PBE predicts that Si substituting for B in calcite-type InBO3 in R-3c (1 in 8) has a ΔE_sub of 2.10 eV.

PET-OMAD-S (machine-learned potential) predicts that the point defect I_S (next to 3 Mo) in hexagonal TaMoS4 in P-6m2 (1 in 36) (remark: doubtful: it includes the strain energy of another functional's geometry) has a ΔE_sub of 1.27 eV.

HSE06@PBE gives wurtzite CdS in P6_3mc a calculated bandgap of 2.13 eV. In experiments on it, the band gap is 2.4 eV (295 K).

PBEsol gives a 2D slab of ordered W0.5Mo0.5Te0.25Se1.75 an average nearest-neighbour interatomic distance of 2.544 Å, a height difference Δz between the highest and lowest atoms of 3.750 Å, a lattice constant a of 6.509 Å, a b-axis lattice constant of 11.92 Å, an average distance between Te and its 3 nearest neighbours of 2.770 Å and an average distance between Se and its 3 nearest neighbours of 2.553 Å.

PBEsol gives monoclinic ordered RbK0.5Na0.5S3 in Cm a ⟨ε∞⟩ of 4.432 and a direction-averaged n(0) of 2.105.

PBEsol gives the (100) facet of tetragonal ThSbTe in P4/nmm (6.6 Å film) a specific surface energy of 0.92 J/m^2.

PBEsol predicts that the point defect Sb_C (site 2 of 2) in monoclinic GeC3O8 in C2 (1 in 6) has a net μ_spin per cell of 1 μB and a largest local magnetic moment (spin contribution) of 0.218 μB.

PET-OMat-S (machine-learned potential) predicts that TiTaSi2 in R-3m has a volume per atom of 16.8 Å^3/atom.